HSE06 ΔSCF on r2SCAN+rVV10 geometries gives a C atom (in C6H16HfN2; bonded to 3 H and N; C-N 1.44 Å) of reacted Hf(NEtMe)4 (split into C6H16HfN2 (on O and Si) and 2 × C3H8N (on Si)) on dried a-SiO2 slab with a free OH coverage of 1.4 nm⁻² and strained Si exposed at the surface (surface concentration Γ = 0.69 nm⁻²) (remark: its lab check passed, but had no case like this; one small patch, and a learned potential made the glass; the surface is metastable, as it has a lower form; other products may be lower) an EB(C 1s) (adsorbate-free surface E_vac = 0, calibrated to one experimental line) of 291.32 eV.